Calculations on ordered Cs₀.₅Li₀.₅Br₀.₇₅Cl₀.₂₅ (No. 99) with revPBE+D3(BJ) yield a CBM effective mass of 0.38 m_0.

With LDA, we obtain for YScIn₂N₄ (No. 166) (remark: doubtful) a CBM effective mass of 0.59 m_0.

Calculations on a sheet of BiSbSe2Te (P2/m) (2 layers) with PBE+D3(BJ) yield a CBM effective mass of 0.10 m_0.

With PBEsol+D3(BJ), we obtain for ordered Mg₁.₅Zn₀.₅SiO₄ (No. 164) a CBM effective mass of 0.39 m_0.

Calculations on ZrNBr (Pmmn) with LDA (remark: doubtful) yield a CBM effective mass of 0.43 m_0.

With AM05, we obtain for BiSeI (Pnma) (remark: doubtful: it relaxed to a cell whose proportions differ from the given one's by over 8%) a CBM effective mass of 0.42 m_0.

Calculations on ordered Sn₀.₅Ge₀.₅F₂ (No. 20) with GLLB-SC yield a CBM effective mass of 0.81 m_0.

With r²SCAN, we obtain for InGaAlP₃ (No. 156) a CBM effective mass of 0.14 m_0.

With r2SCAN+rVV10, we obtain for BiSbTe₃ (No. 160) a CBM effective mass of 0.12 m_0.

Calculations on InGa2AlO6 (R3) with LDA yield a CBM effective mass of 0.27 m_0.

With PBEsol, we obtain for ordered Al₀.₅Ga₀.₅Sb (No. 8) (remark: doubtful: the gap is so narrow that the bands may be inverted) a CBM effective mass of 0.05 m_0.

Calculations on a sheet of Bi2Te3 (R-3m) (1 layer) with r2SCAN+rVV10 yield a CBM effective mass of 0.11 m_0.

With PBE, we obtain for AgAlSSe (No. 9) a CBM effective mass of 0.17 m_0.

Calculations on Al₂GaPSb₂ (No. 119) with PBEsol yield a CBM effective mass of 0.08 m_0.

Calculations on Na₄Br₃F (No. 221) with PBE yield a CBM effective mass of 0.37 m_0.

With PBEsol, we obtain for Y₃NbO₇ (No. 63) a CBM effective mass of 0.98 m_0.

Calculations on M'-type LuTaO₄ with PBEsol yield a CBM effective mass of 1.88 m_0.

With RPBE, we obtain for Ba₂CaPbTi₄O₁₂ (No. 107) (remark: doubtful) a CBM effective mass of 0.67 m_0.

With PBEsol, we obtain for ZrGeSi₄N₈ (No. 12) a CBM effective mass of 0.34 m_0.

Calculations on ordered MgSn₀.₂₅Ge₀.₂₅Si₀.₅N₂ (No. 1) with LDA yield a CBM effective mass of 0.31 m_0.

With optB88-vdW, we obtain for HfSSe (No. 12) a CBM effective mass of 0.57 m_0.

Calculations on ordered K₁.₅Na₀.₅BaSnO₄ (No. 1) with PBEsol yield a CBM effective mass of 0.35 m_0.

Calculations on CdInAlO₄ (No. 160) with PBE+D3 yield a CBM effective mass of 0.23 m_0.

With rev-vdW-DF2, we obtain for ScFeCl₆ (No. 146) (remark: doubtful) a CBM effective mass of 4.18 m_0.

Calculations on a free-standing 2D crystal of PdSeO₃ (No. 11) (1-layer-thick film) with rev-vdW-DF2 (remark: doubtful) yield a CBM effective mass of 2.00 m_0.

With vdW-DF-C09, we obtain for Y2Sc3InN6 (C2/m) a CBM effective mass of 0.32 m_0.

Calculations on ordered Sc₀.₄In₀.₄Al₀.₂N (No. 44) with PBE yield a CBM effective mass of 0.18 m_0.

With mBJ, we obtain for CaCd₃C₄O₁₂ (No. 2) a CBM effective mass of 0.86 m_0.

With r²SCAN, we obtain for ordered Ga₀.₂Al₀.₄In₀.₄Sb (No. 8) a CBM effective mass of 0.05 m_0.

Calculations on HfSn2S5Se (Cm) with PBE+D3(BJ) yield a CBM effective mass of 0.75 m_0.

Calculations on Y₃ScGaInN₆ (No. 8) with PBE (remark: doubtful) yield a CBM effective mass of 0.43 m_0.

With PBE+D3, we obtain for InAl2GaO6 (R3) a CBM effective mass of 0.29 m_0.